amorphous InGaZnO₄, O atom (bonded to 1 In and 2 Ga; 1.70 Å from the defect) at interstitial H (charge +1; as a hydroxyl; nearest metals Ga at 2.5 Å, Zn at 2.5 Å, Zn at 2.7 Å, Ga at 2.8 Å and Ga at 3.0 Å) by r²SCAN (remark: not checked against measurements; a learned potential made the glass; includes a lasting rearrangement of the glass; without the cell's charged background, about 0.2 eV higher per unit of positive charge; with the core hole its sign may differ) → O 1s binding energy shift without final-state effects, relative to the O average in the defect-free film 0.32 eV, ΔE_B(O 1s, initial state) with respect to the same site in the defect-free cell 0.53 eV
amorphous ternary oxide containing indium and gallium in a mole ratio of 1 to 2, O atom (bonded to 3 Ga; 2.55 Å from the defect) at an O vacancy (charge +2; the missing O was bonded to 2 In and 2 Ga; nearest metals In at 2.1 Å, Ga at 2.4 Å, Ga at 2.5 Å, In at 2.5 Å and Ga at 3.6 Å) by r²SCAN (remark: not checked against measurements; a learned potential made the glass; without the cell's charged background, about 0.2 eV higher per unit of positive charge; with the core hole its sign may differ) → O 1s binding energy shift without final-state effects, relative to the O average in the defect-free film 0.33 eV, ΔE_B(O 1s, initial state) with respect to the same site in the defect-free cell 0.35 eV